Calculated properties

* cubic LiF(100)/cubic SrF2(111) interface, coincidence cell 2: r2SCAN+rVV10 work per unit area to separate the interface into two free surfaces 0.340 J/m2, d_min (film–substrate) 1.92 angstrom, interface dipole Δ -0.0974 eV